1. trigonal AuCu₃Sn₂Bi₂ (112̄0) surface [P3m1], 8.6 Å thick layer: r2SCAN mean distance to the nearest neighbour 2.609 Å, distance between the film's outermost nuclei 6.713 Å, shortest distance between two atoms 2.469 Å
2. monoclinic lithium platinate (010) surface [C2/m], 4.5 Å thick layer: HSE06 (remark: doubtful: it includes the strain energy of another functional's geometry) surface energy 3.42 J/m²
3. orthorhombic Ga₂AlPAs₂ (010) surface [Imm2], 5.9 Å thick layer: r2SCAN ionization energy 5.46 eV
4. Cu2CdSiS4 [Pmn21], Sb substituting for Cd, 1 in 4: r2SCAN+D4 (remark: doubtful: it includes the strain energy of another functional's geometry) substitution energy 2.72 eV
5. Zr10AlSnSb4 [I422]: OFR2 density of states within about 0.4 eV of the Fermi level 0.737 states/eV per atom
6. Y4N2S2Se [C2/m], neutral N vacancy, 27-atom cell, from the pure elements: LAK (remark: doubtful: it includes the strain energy of another functional's geometry) formation energy 3.89 eV
7. D019 WIr₃ (101̄1) surface [P6₃/mmc], 9.7 Å thick layer: r2SCAN (remark: doubtful) density of states within about 0.2 eV of the Fermi level 0.760 states/eV per atom
8. La3RuIn [P63/mmc], (10-10) surface, 13.0 Å film: PBEsol density of states within about 0.2 eV of the Fermi level 0.868 states/eV per atom
9. orthorhombic Pt₅Zn₆ [Immm], neutral Pt_Zn center (12-fold site), Zn-rich limit, 33-atom supercell: HSE06 (remark: doubtful: it includes the strain energy of another functional's geometry) formation energy 2.66 eV
10. hexagonal BaIr (112̄0) surface [P6₃/mmc], 10.9 Å thick layer: PBEsol work function 2.45 eV
11. tetragonal YAlGe [I4/mmm], Zn_Al center, substitution level 1/10: PET-MAD-S 1.6 (machine-learned potential) substitution energy 0.04 eV
12. Sc₅Si₂Te₂, (001) thin film, thickness t ≈ 11 Å (ordered-cell indices), Ga substitution at the outermost Sc sites: PBEsol mean distance to the nearest neighbour 2.688 Å, height between the outermost atoms 9.543 Å, distance from a replaced site to the nearest atom of the rest of the film 2.556 Å
13. SrInAlTe₄, (100) thin film, roughly 12 angstroms thick, using the ordered phase's crystallographic axes: v2-sregTM calculated band gap 1.37 eV
14. Ge2Bi2Se5 [Cm], (010) surface, 8.6 Å film: r2SCAN surface energy 0.22 J/m²
15. tetragonal Sc₄RuPd₃ (110) surface [P4/mmm], 4.5 Å thick layer: r2SCAN surface energy 1.48 J/m²
16. monoclinic SrCaCo₄GaB₃ [C2]: HSE06 (remark: doubtful: it includes the strain energy of another functional's geometry) energy of mixing from SrCaCo4Ga4 and SrCaCo4B4 in the F222 structure 69.39 meV/atom